Relaxed structures from a DFT study of Mg on Si's site next to Si on C's site in SiC (P63mc)

They can include metastable forms and reference structures, such as a clean host or a free molecule. Learned potentials proposed many of the starting structures, and made any amorphous part.

A periodic cell (C199MgSi200), relaxed in DD-r2SCAN (15.1% exact exchange):
400
Lattice="15.3472 0 0 -7.6736 13.291 0 0 0 20.0951" pbc="T T T"
Si 0.002 0 -0.001
Si 3.069 0 -0.002
Si 6.137 0 -0.001
Si 9.208 0.001 -0.001
Si 12.277 0.001 -0.001
Si -1.535 2.658 0
Si 1.536 2.657 -0.001
Si 4.603 2.657 -0.001
Si 7.673 2.658 0
Si 10.743 2.659 0
Si -3.07 5.316 0
Si -0.001 5.317 -0.001
Si 3.069 5.317 -0.002
Si 6.139 5.317 -0.001
Si 9.208 5.316 0
Si -4.604 7.975 0
Si -1.535 7.975 -0.001
Si 1.535 7.975 -0.001
Si 4.604 7.975 0
Si 7.674 7.975 -0.001
Si -6.139 10.635 -0.001
Si -3.07 10.635 -0.001
Si 0 10.633 -0.002
Si 3.069 10.633 0
Si 6.138 10.633 -0.002
C 0.002 0 1.885
C 3.069 0 1.886
C 6.136 0 1.885
C 9.208 0.001 1.882
C 12.277 0.001 1.882
C -1.535 2.659 1.883
C 1.536 2.657 1.885
C 4.602 2.657 1.885
C 7.674 2.659 1.883
C 10.743 2.659 1.883
C -3.07 5.316 1.883
C -0.001 5.317 1.882
C 3.069 5.317 1.881
C 6.139 5.317 1.882
C 9.208 5.316 1.883
C -4.604 7.975 1.883
C -1.535 7.975 1.882
C 1.535 7.975 1.882
C 4.604 7.975 1.882
C 7.674 7.975 1.882
C -6.139 10.635 1.885
C -3.07 10.635 1.885
C 0 10.633 1.881
C 3.069 10.633 1.882
C 6.138 10.633 1.881
Si -0.001 1.773 2.511
Si 3.069 1.769 2.519
Si 6.14 1.773 2.511
Si 9.208 1.772 2.511
Si 12.277 1.772 2.511
Si -1.535 4.431 2.511
Si 1.535 4.432 2.508
Si 4.604 4.432 2.508
Si 7.673 4.431 2.511
Si 10.743 4.431 2.512
Si -3.07 7.089 2.511
Si 0 7.089 2.51
Si 3.069 7.089 2.511
Si 6.138 7.089 2.51
Si 9.208 7.089 2.511
Si -4.604 9.746 2.511
Si -1.533 9.746 2.508
Si 1.535 9.747 2.511
Si 4.604 9.747 2.511
Si 7.672 9.746 2.508
Si -6.136 12.407 2.519
Si -3.073 12.407 2.519
Si 0.001 12.404 2.508
Si 3.069 12.405 2.51
Si 6.137 12.404 2.508
C -0.002 1.773 4.4
C 3.069 1.769 4.417
C 6.14 1.773 4.4
C 9.208 1.772 4.401
C 12.277 1.772 4.401
C -1.535 4.431 4.401
C 1.535 4.435 4.396
C 4.603 4.435 4.396
C 7.673 4.431 4.401
C 10.743 4.431 4.401
C -3.069 7.089 4.401
C 0.001 7.09 4.397
C 3.069 7.09 4.4
C 6.137 7.09 4.397
C 9.208 7.089 4.401
C -4.604 9.745 4.4
C -1.531 9.745 4.396
C 1.535 9.746 4.4
C 4.603 9.746 4.4
C 7.669 9.745 4.396
C -6.136 12.407 4.417
C -3.073 12.407 4.417
C 0.003 12.403 4.396
C 3.069 12.404 4.397
C 6.135 12.403 4.396
Si 6.148 -0.001 5.016
Si 9.211 -0.001 5.019
Si 12.275 -0.001 5.019
Si 15.338 -0.001 5.016
Si -1.537 2.659 5.023
Si 1.531 2.667 5.016
Si 4.607 2.667 5.016
Si 7.675 2.659 5.023
Si 10.743 2.658 5.022
Si -3.07 5.317 5.022
Si 0 5.319 5.019
Si 3.069 5.319 5.021
Si 6.139 5.319 5.019
Si 9.208 5.317 5.022
Si -4.604 7.973 5.023
Si -1.533 7.973 5.019
Si 1.535 7.975 5.021
Si 4.603 7.975 5.021
Si 7.671 7.973 5.019
Si -3.064 10.626 5.016
Si 0.002 10.632 5.021
Si 3.069 10.632 5.021
Si 6.136 10.632 5.021
Si 9.202 10.626 5.016
Si 3.069 0 5.06
C 1.526 2.683 6.894
C 4.613 2.683 6.894
C 7.676 2.66 6.907
C 10.743 2.658 6.905
C 13.809 2.66 6.907
C -3.07 5.317 6.905
C -0.001 5.324 6.901
C 3.069 5.32 6.905
C 6.14 5.324 6.901
C 9.208 5.317 6.905
C -1.529 7.97 6.901
C 1.536 7.976 6.905
C 4.603 7.976 6.905
C 7.667 7.97 6.901
C 10.743 7.971 6.907
C -3.053 10.613 6.894
C 0.002 10.631 6.905
C 3.069 10.632 6.905
C 6.136 10.632 6.905
C 9.191 10.613 6.894
C -1.509 13.287 6.894
C 1.541 13.288 6.901
C 4.597 13.288 6.901
C 7.647 13.287 6.894
C 3.069 0 6.987
Si 1.445 0.938 7.526
Si 4.693 0.938 7.526
Si 7.695 0.888 7.539
Si 10.743 0.886 7.533
Si 13.791 0.888 7.539
Si 9.211 3.546 7.536
Si 12.275 3.546 7.536
Si -0.012 3.562 7.539
Si 3.069 3.551 7.538
Si 6.15 3.562 7.539
Si -1.534 6.203 7.533
Si 1.534 6.205 7.535
Si 4.605 6.205 7.535
Si 7.673 6.203 7.533
Si 10.743 6.2 7.536
Si -3.06 8.842 7.539
Si 9.199 8.842 7.539
Si 0.002 8.859 7.535
Si 3.069 8.861 7.535
Si 6.137 8.859 7.535
Si -4.604 11.416 7.526
Si -1.529 11.516 7.538
Si 1.537 11.518 7.535
Si 4.601 11.518 7.535
Si 7.668 11.516 7.538
Mg 3.07 0 9.221
C 7.722 0.887 9.424
C 10.743 0.889 9.421
C 13.764 0.887 9.424
C 1.335 1.002 9.407
C 4.804 1.002 9.406
C 3.069 3.546 9.428
C 9.214 3.548 9.424
C 12.272 3.548 9.424
C -0.025 3.586 9.424
C 6.164 3.586 9.424
C -1.537 6.202 9.421
C 1.534 6.207 9.426
C 4.605 6.207 9.426
C 7.675 6.202 9.421
C 10.743 6.196 9.424
C -3.046 8.818 9.424
C 9.184 8.818 9.424
C 0.003 8.858 9.426
C 3.069 8.861 9.426
C 6.135 8.858 9.426
C -4.604 11.288 9.406
C -1.533 11.518 9.428
C 1.539 11.518 9.426
C 4.6 11.518 9.426
C 7.672 11.518 9.428
Si 6.189 0.012 10.045
Si 9.228 0 10.047
Si 12.257 0 10.047
Si 15.296 0.012 10.045
Si 1.499 2.696 10.045
Si 4.64 2.696 10.045
Si 7.682 2.663 10.042
Si 10.743 2.659 10.044
Si 13.804 2.663 10.042
Si -3.07 5.316 10.044
Si -0.011 5.334 10.047
Si 3.069 5.321 10.047
Si 6.149 5.334 10.047
Si 9.209 5.316 10.044
Si -1.525 7.957 10.047
Si 1.537 7.976 10.048
Si 4.602 7.976 10.048
Si 7.663 7.957 10.047
Si 10.743 7.965 10.042
Si -3.055 10.583 10.045
Si 0.003 10.631 10.047
Si 3.069 10.631 10.048
Si 6.135 10.631 10.047
Si 9.193 10.583 10.045
Si 3.069 0 11.667
C 6.235 0.002 11.932
C 9.235 0.001 11.932
C 12.25 0.001 11.932
C 15.25 0.002 11.932
C 1.484 2.742 11.932
C 4.654 2.741 11.932
C 7.682 2.663 11.93
C 10.743 2.661 11.93
C 13.804 2.663 11.93
C -0.014 5.34 11.932
C 3.069 5.33 11.935
C 6.153 5.34 11.932
C 9.21 5.315 11.93
C 12.275 5.315 11.93
C -1.522 7.951 11.932
C 1.536 7.976 11.934
C 4.603 7.976 11.934
C 7.66 7.951 11.932
C 10.743 7.965 11.93
C -3.023 10.548 11.932
C 9.161 10.548 11.932
C 0.012 10.626 11.935
C 3.069 10.632 11.934
C 6.127 10.626 11.935
Si -0.014 1.78 12.562
Si 6.152 1.78 12.562
Si 9.214 1.773 12.558
Si 12.272 1.773 12.558
Si 3.069 2.007 12.561
Si -1.538 4.435 12.558
Si 7.677 4.435 12.558
Si 10.743 4.431 12.557
Si 1.51 4.479 12.563
Si 4.629 4.479 12.563
Si -3.067 7.083 12.558
Si 0.001 7.09 12.565
Si 3.069 7.096 12.561
Si 6.137 7.09 12.565
Si 9.206 7.083 12.558
Si -4.604 9.732 12.562
Si -1.505 9.701 12.563
Si 1.541 9.743 12.561
Si 4.597 9.743 12.561
Si 7.644 9.701 12.563
Si -6.342 12.288 12.561
Si -2.867 12.288 12.561
Si 0.054 12.402 12.563
Si 3.069 12.403 12.565
Si 6.084 12.402 12.563
C 3.069 1.794 14.445
C 10.743 4.431 14.449
C -6.158 12.394 14.445
C -3.051 12.394 14.445
C -0.002 1.773 14.452
C 6.14 1.773 14.452
C 9.209 1.772 14.451
C 12.276 1.772 14.451
C -1.535 4.432 14.451
C 1.531 4.443 14.454
C 4.607 4.442 14.454
C 7.673 4.432 14.451
C -3.069 7.088 14.451
C 0.001 7.09 14.456
C 3.069 7.092 14.453
C 6.137 7.09 14.456
C 9.207 7.088 14.451
C -4.604 9.745 14.452
C -1.526 9.738 14.454
C 1.537 9.745 14.453
C 4.601 9.745 14.453
C 7.664 9.738 14.454
C 0.012 12.402 14.454
C 3.069 12.403 14.456
C 6.127 12.402 14.454
Si 3.069 0 15.027
Si 6.152 0.002 15.072
Si 9.213 0.001 15.077
Si 12.273 0.001 15.077
Si 15.333 0.002 15.073
Si 1.526 2.67 15.073
Si 4.612 2.67 15.073
Si 7.676 2.66 15.071
Si 10.743 2.659 15.071
Si 13.809 2.66 15.071
Si -3.07 5.316 15.071
Si -0.003 5.321 15.077
Si 3.069 5.323 15.075
Si 6.141 5.321 15.077
Si 9.209 5.316 15.071
Si -1.533 7.97 15.077
Si 1.535 7.975 15.075
Si 4.603 7.975 15.075
Si 7.671 7.97 15.077
Si 10.743 7.971 15.071
Si -3.064 10.62 15.072
Si 0.005 10.63 15.075
Si 3.069 10.632 15.075
Si 6.133 10.63 15.075
Si 9.202 10.62 15.073
C 3.069 0 16.927
C 6.14 0 16.955
C 9.209 0.001 16.959
C 12.276 0.001 16.959
C 15.345 0 16.955
C -1.536 2.659 16.956
C 1.534 2.66 16.955
C 4.604 2.66 16.955
C 7.674 2.659 16.956
C 10.743 2.659 16.956
C -3.07 5.316 16.956
C -0.002 5.317 16.959
C 3.069 5.318 16.958
C 6.14 5.317 16.959
C 9.208 5.316 16.956
C -4.604 7.974 16.956
C -1.535 7.973 16.959
C 1.535 7.975 16.958
C 4.604 7.975 16.958
C 7.674 7.973 16.959
C -3.068 10.632 16.955
C 0.001 10.632 16.958
C 3.069 10.633 16.958
C 6.137 10.632 16.958
C 9.207 10.632 16.955
Si 1.536 0.885 17.575
Si 4.602 0.885 17.575
Si 7.674 0.887 17.585
Si 10.743 0.888 17.587
Si 13.811 0.887 17.585
Si -0.002 3.545 17.585
Si 3.069 3.546 17.584
Si 6.14 3.545 17.585
Si 9.209 3.545 17.584
Si 12.277 3.545 17.584
Si -1.536 6.202 17.587
Si 1.534 6.203 17.586
Si 4.604 6.203 17.586
Si 7.675 6.202 17.587
Si 10.743 6.202 17.584
Si -3.07 8.859 17.585
Si 0 8.86 17.586
Si 3.069 8.861 17.586
Si 6.138 8.86 17.586
Si 9.208 8.859 17.585
Si -4.604 11.521 17.575
Si -1.534 11.518 17.584
Si 1.535 11.519 17.586
Si 4.603 11.519 17.586
Si 7.672 11.518 17.584
C 1.536 0.885 19.468
C 4.602 0.885 19.468
C 7.672 0.886 19.475
C 10.743 0.887 19.475
C 13.813 0.886 19.475
C 0 3.544 19.475
C 3.069 3.544 19.473
C 6.138 3.544 19.475
C 9.208 3.544 19.474
C 12.277 3.544 19.474
C -1.536 6.202 19.475
C 1.534 6.203 19.474
C 4.604 6.203 19.474
C 7.674 6.202 19.475
C 10.743 6.203 19.474
C -3.07 8.862 19.475
C 0 8.861 19.474
C 3.069 8.861 19.475
C 6.139 8.86 19.474
C 9.208 8.862 19.475
C -4.604 11.521 19.468
C -1.535 11.519 19.473
C 1.535 11.519 19.474
C 4.604 11.519 19.474
C 7.673 11.519 19.473

A periodic cell (C199MgSi200, charge -1, net moment 1 μB), relaxed in DD-r2SCAN (15.1% exact exchange):
400
Lattice="15.3472 0 0 -7.6736 13.291 0 0 0 20.0951" pbc="T T T"
Si 0.001 0 0
Si 3.069 0 0
Si 6.137 0 0
Si 9.208 0.001 0
Si 12.277 0.001 0
Si -1.536 2.659 0.002
Si 1.535 2.658 0
Si 4.603 2.658 0
Si 7.674 2.659 0.002
Si 10.742 2.659 0.001
Si -3.07 5.317 0.001
Si -0.002 5.317 0
Si 3.069 5.318 -0.002
Si 6.139 5.317 0
Si 9.208 5.317 0.001
Si -4.605 7.974 0.002
Si -1.536 7.974 0
Si 1.534 7.975 -0.001
Si 4.604 7.975 -0.001
Si 7.673 7.974 0
Si -6.139 10.634 0
Si -3.07 10.634 0
Si 0 10.633 -0.002
Si 3.069 10.633 -0.001
Si 6.138 10.633 -0.002
C 0.001 0 1.884
C 3.069 0 1.883
C 6.137 0 1.884
C 9.209 0.001 1.881
C 12.276 0.001 1.881
C -1.536 2.659 1.883
C 1.535 2.658 1.884
C 4.603 2.658 1.884
C 7.674 2.659 1.883
C 10.742 2.659 1.884
C -3.07 5.317 1.884
C -0.001 5.317 1.881
C 3.069 5.319 1.879
C 6.139 5.317 1.881
C 9.208 5.317 1.884
C -4.605 7.974 1.883
C -1.535 7.974 1.881
C 1.534 7.975 1.881
C 4.603 7.975 1.881
C 7.673 7.974 1.881
C -6.139 10.634 1.884
C -3.07 10.634 1.884
C 0.001 10.632 1.879
C 3.069 10.633 1.881
C 6.137 10.632 1.879
Si -0.001 1.773 2.512
Si 3.069 1.769 2.518
Si 6.139 1.773 2.512
Si 9.208 1.772 2.513
Si 12.277 1.772 2.513
Si -1.535 4.431 2.513
Si 1.535 4.433 2.508
Si 4.603 4.433 2.508
Si 7.673 4.431 2.513
Si 10.742 4.431 2.514
Si -3.07 7.089 2.513
Si 0 7.089 2.511
Si 3.069 7.089 2.511
Si 6.138 7.089 2.511
Si 9.208 7.089 2.513
Si -4.605 9.746 2.512
Si -1.533 9.746 2.508
Si 1.535 9.747 2.511
Si 4.603 9.747 2.511
Si 7.671 9.746 2.508
Si -6.136 12.407 2.518
Si -3.073 12.407 2.518
Si 0.001 12.404 2.508
Si 3.069 12.405 2.511
Si 6.137 12.404 2.508
C -0.002 1.773 4.397
C 3.069 1.769 4.409
C 6.14 1.773 4.397
C 9.208 1.772 4.401
C 12.277 1.772 4.401
C -1.535 4.431 4.401
C 1.535 4.437 4.391
C 4.603 4.437 4.391
C 7.673 4.431 4.401
C 10.742 4.431 4.402
C -3.07 7.089 4.401
C 0.001 7.09 4.397
C 3.069 7.091 4.399
C 6.137 7.09 4.397
C 9.207 7.089 4.401
C -4.605 9.746 4.397
C -1.53 9.744 4.391
C 1.536 9.746 4.399
C 4.602 9.746 4.399
C 7.667 9.744 4.391
C -6.137 12.407 4.409
C -3.073 12.407 4.409
C 0.005 12.402 4.391
C 3.069 12.404 4.397
C 6.133 12.402 4.391
Si -1.535 2.658 5.025
Si 1.533 2.667 5.014
Si 4.605 2.667 5.014
Si 7.672 2.658 5.025
Si 10.742 2.658 5.024
Si -3.069 5.317 5.024
Si 0.001 5.319 5.021
Si 3.069 5.319 5.021
Si 6.137 5.319 5.021
Si 9.207 5.317 5.024
Si -4.605 7.976 5.025
Si -1.533 7.975 5.021
Si 1.535 7.975 5.022
Si 4.603 7.975 5.022
Si 7.671 7.975 5.021
Si -3.063 10.628 5.014
Si 0.001 10.632 5.021
Si 3.069 10.633 5.022
Si 6.136 10.632 5.021
Si 9.201 10.628 5.014
Si -1.527 13.288 5.014
Si 1.536 13.289 5.021
Si 4.602 13.289 5.021
Si 7.665 13.288 5.014
Si 3.069 0 5.063
C -1.536 2.659 6.907
C 1.529 2.685 6.881
C 4.609 2.685 6.881
C 7.674 2.659 6.907
C 10.742 2.658 6.905
C -3.07 5.317 6.905
C -0.001 5.323 6.901
C 3.069 5.321 6.903
C 6.139 5.323 6.901
C 9.208 5.317 6.905
C -4.605 7.974 6.907
C -1.53 7.971 6.901
C 1.535 7.976 6.905
C 4.602 7.976 6.905
C 7.668 7.971 6.901
C -3.05 10.615 6.881
C 0.003 10.631 6.903
C 3.069 10.632 6.905
C 6.135 10.631 6.903
C 9.188 10.615 6.881
C -1.51 13.283 6.881
C 1.54 13.289 6.901
C 4.598 13.289 6.901
C 7.648 13.283 6.881
C 3.069 0 6.973
Si 1.456 0.932 7.525
Si 4.682 0.932 7.525
Si 7.685 0.884 7.54
Si 10.742 0.885 7.534
Si 13.799 0.884 7.54
Si 3.069 3.546 7.532
Si 9.208 3.545 7.537
Si 12.277 3.545 7.537
Si -0.005 3.556 7.54
Si 6.143 3.556 7.54
Si -1.534 6.204 7.534
Si 1.534 6.204 7.535
Si 4.604 6.204 7.535
Si 7.672 6.204 7.534
Si 10.742 6.202 7.537
Si -3.062 8.851 7.54
Si 0.001 8.86 7.535
Si 3.069 8.861 7.535
Si 6.137 8.86 7.535
Si 9.2 8.851 7.54
Si -4.605 11.429 7.525
Si -1.534 11.519 7.532
Si 1.536 11.519 7.535
Si 4.602 11.519 7.535
Si 7.672 11.519 7.532
C 1.311 1.015 9.349
C 4.826 1.015 9.349
C -4.605 11.262 9.349
Mg 3.069 0 9.373
C 7.724 0.884 9.425
C 10.742 0.888 9.421
C 13.761 0.884 9.426
C 3.069 3.546 9.423
C 9.213 3.547 9.424
C 12.272 3.547 9.424
C -0.024 3.59 9.426
C 6.162 3.59 9.425
C -1.537 6.202 9.421
C 1.534 6.208 9.426
C 4.604 6.208 9.426
C 7.674 6.202 9.421
C 10.742 6.197 9.424
C -3.043 8.818 9.426
C 9.181 8.818 9.425
C 0.003 8.859 9.426
C 3.069 8.861 9.426
C 6.134 8.859 9.426
C -1.534 11.518 9.423
C 1.538 11.517 9.426
C 4.6 11.517 9.426
C 7.672 11.518 9.423
Si 6.171 0.019 10.033
Si 9.226 0.001 10.046
Si 12.259 0.001 10.046
Si 15.314 0.019 10.033
Si 1.502 2.678 10.033
Si 4.636 2.678 10.033
Si 7.677 2.661 10.04
Si 10.742 2.659 10.043
Si 13.808 2.661 10.04
Si -3.07 5.317 10.043
Si -0.01 5.333 10.046
Si 3.069 5.315 10.044
Si 6.148 5.333 10.046
Si 9.208 5.317 10.043
Si -1.526 7.959 10.046
Si 1.536 7.976 10.046
Si 4.602 7.976 10.046
Si 7.664 7.959 10.046
Si 10.743 7.971 10.04
Si -3.07 10.595 10.033
Si -0.002 10.634 10.044
Si 3.069 10.631 10.046
Si 6.14 10.634 10.044
Si 9.207 10.595 10.033
Si 3.069 0 11.772
C 6.229 0.002 11.93
C 9.235 0 11.932
C 12.25 0 11.932
C 15.256 0.002 11.93
C 1.488 2.736 11.93
C 4.65 2.736 11.93
C 7.68 2.662 11.93
C 10.742 2.661 11.93
C 13.805 2.662 11.931
C -0.014 5.34 11.932
C 3.069 5.329 11.934
C 6.152 5.34 11.932
C 9.21 5.316 11.93
C 12.275 5.316 11.93
C -1.521 7.952 11.932
C 1.536 7.976 11.934
C 4.602 7.976 11.934
C 7.659 7.952 11.932
C 10.743 7.967 11.931
C -3.026 10.554 11.93
C 0.01 10.627 11.934
C 3.069 10.632 11.934
C 6.128 10.627 11.934
C 9.164 10.554 11.93
Si -0.007 1.777 12.56
Si 6.145 1.777 12.56
Si 9.212 1.773 12.556
Si 12.273 1.773 12.556
Si 3.069 2.001 12.593
Si -1.537 4.434 12.556
Si 7.675 4.434 12.556
Si 10.743 4.431 12.555
Si 1.51 4.472 12.559
Si 4.628 4.472 12.559
Si -3.068 7.085 12.556
Si 0.001 7.09 12.563
Si 3.069 7.094 12.559
Si 6.137 7.09 12.563
Si 9.206 7.085 12.556
Si -4.605 9.739 12.56
Si -1.512 9.706 12.559
Si 1.539 9.744 12.559
Si 4.599 9.744 12.559
Si 7.65 9.706 12.559
Si -6.337 12.291 12.593
Si -2.872 12.291 12.593
Si 0.047 12.406 12.559
Si 3.069 12.404 12.563
Si 6.091 12.406 12.559
C 10.743 4.431 14.449
C 0 1.772 14.456
C 3.069 1.809 14.476
C 6.138 1.772 14.456
C 9.209 1.772 14.451
C 12.276 1.772 14.451
C -1.535 4.432 14.451
C 1.53 4.443 14.454
C 4.608 4.443 14.454
C 7.673 4.432 14.451
C -3.069 7.088 14.451
C 0.001 7.09 14.456
C 3.069 7.092 14.452
C 6.137 7.09 14.456
C 9.207 7.088 14.451
C -4.605 9.748 14.456
C -1.527 9.738 14.454
C 1.537 9.746 14.452
C 4.601 9.746 14.452
C 7.665 9.738 14.454
C -6.171 12.387 14.477
C -3.038 12.387 14.477
C 0.012 12.403 14.454
C 3.069 12.403 14.456
C 6.126 12.403 14.454
Si 3.069 0 15.03
Si 6.154 0 15.082
Si 9.212 0.001 15.075
Si 12.273 0.001 15.075
Si 15.331 0 15.082
Si -1.536 2.659 15.07
Si 1.527 2.672 15.082
Si 4.611 2.672 15.082
Si 7.674 2.659 15.07
Si 10.743 2.659 15.069
Si -3.07 5.317 15.069
Si -0.003 5.32 15.075
Si 3.069 5.322 15.072
Si 6.141 5.32 15.075
Si 9.208 5.317 15.069
Si -4.605 7.974 15.07
Si -1.533 7.971 15.075
Si 1.535 7.976 15.072
Si 4.603 7.976 15.072
Si 7.671 7.971 15.075
Si -3.062 10.62 15.082
Si 0.004 10.631 15.072
Si 3.069 10.632 15.072
Si 6.134 10.631 15.072
Si 9.2 10.62 15.082
C 3.069 0 16.935
C 6.144 0.002 16.964
C 9.209 0.002 16.959
C 12.276 0.002 16.959
C 15.341 0.002 16.964
C -1.537 2.659 16.957
C 1.53 2.663 16.964
C 4.608 2.663 16.964
C 7.675 2.659 16.957
C 10.742 2.659 16.956
C -3.071 5.316 16.956
C -0.003 5.317 16.959
C 3.069 5.318 16.958
C 6.14 5.317 16.959
C 9.208 5.316 16.956
C -4.605 7.973 16.957
C -1.536 7.973 16.959
C 1.534 7.975 16.957
C 4.603 7.975 16.957
C 7.674 7.973 16.959
C -3.068 10.627 16.964
C 0.001 10.633 16.958
C 3.069 10.633 16.957
C 6.137 10.633 16.958
C 9.206 10.627 16.964
Si 1.536 0.886 17.579
Si 4.602 0.886 17.579
Si 7.675 0.889 17.589
Si 10.742 0.888 17.586
Si 13.81 0.889 17.589
Si -0.004 3.546 17.589
Si 3.069 3.546 17.586
Si 6.141 3.546 17.589
Si 9.209 3.545 17.584
Si 12.276 3.545 17.584
Si -1.537 6.202 17.586
Si 1.533 6.203 17.584
Si 4.604 6.203 17.584
Si 7.674 6.202 17.586
Si 10.743 6.202 17.584
Si -3.071 8.858 17.589
Si -0.001 8.86 17.584
Si 3.069 8.861 17.585
Si 6.139 8.86 17.584
Si 9.208 8.858 17.589
Si -4.605 11.521 17.579
Si -1.534 11.519 17.586
Si 1.535 11.52 17.584
Si 4.603 11.52 17.584
Si 7.672 11.519 17.586
C 1.536 0.886 19.471
C 4.602 0.886 19.471
C 7.674 0.887 19.477
C 10.742 0.888 19.475
C 13.811 0.887 19.477
C -0.002 3.545 19.477
C 3.069 3.545 19.475
C 6.14 3.545 19.477
C 9.208 3.545 19.474
C 12.277 3.545 19.474
C -1.536 6.202 19.475
C 1.533 6.203 19.474
C 4.604 6.203 19.474
C 7.674 6.202 19.474
C 10.742 6.202 19.474
C -3.071 8.86 19.477
C -0.001 8.86 19.474
C 3.069 8.861 19.474
C 6.139 8.86 19.474
C 9.208 8.86 19.477
C -4.605 11.521 19.471
C -1.535 11.519 19.475
C 1.535 11.52 19.474
C 4.603 11.52 19.474
C 7.672 11.519 19.475
